Simulation summary

compound, space group, method, remark, highest zone-center phonon [cm-1]
tetragonal Sc3Ni2Cd, P4/mmm, PBEsol, without LO-TO splitting, 265